Calculated properties

BaV₂F₁₂ (P1) was studied in PET-MAD-S 1.6+D3(BJ) (machine-learned potential), where its mean atomic volume equals 14.2 A^3/atom.

Zr₅In (Cmmm) was studied in r2SCAN+D3(BJ), where its mean atomic volume equals 22.4 A^3/atom.

Within r²SCAN, Hf4NbN5 (I4/m) is found to have a mean atomic volume of 11.4 A^3/atom.

Sc3RuGa2Al3 (P-62m) was studied in HISS, where its mean atomic volume equals 17.5 A^3/atom.

Sr₂Cu₂ZnO₂Se₂ (I4/mmm) was studied in r2SCAN+D3(BJ)-ATM, where its mean atomic volume equals 16.6 A^3/atom.

Mg2Zn2Al (P4/mbm) was studied in LDA, where its mean atomic volume equals 17.7 A^3/atom.

Within r²SCAN, Cu₄Si (I4/m) is found to have a mean atomic volume of 11.6 A^3/atom.

Hg₂SiGeO₆ (R3̄) was studied in TM, where its mean atomic volume equals 10.2 A^3/atom.